Computed values

crystal	space group	observed	method	calculated energy gap [eV]
cubic pyrochlore bismuth pyrotitanate	-	band gap = 3.0 eV	hybrid DFT (HSE06)	3.9
LiInN	No. 164	-	DFT (r2SCAN)	1.0
BeSi4O9	C2	-	HSEsol	7.5
Bi₂Te₃O₁₂	No. 164	-	hybrid DFT (HSE06)	4.1
KCuMgTe₂	No. 156	-	DFT (r2SCAN)	1.3
MnCr₃O₆	No. 4	-	r2SCAN+U	0.9
Ag₁₅CuBe₈Ge₈O₃₂	No. 82	-	hybrid DFT (HSE06)	1.2
NaZn₃GaS₅	No. 19	-	hybrid DFT (HSE06)	3.4
Ir2Te3S	P63mc	-	r2SCAN+rVV10	0.0
GeOsS	P212121	-	hybrid DFT (HSE06)	1.6
Li3BiMg2O6	C2/m	-	hybrid DFT (HSE06)	3.8
LiB₁₈N₁₈	No. 12	-	r2SCAN+D4	0.0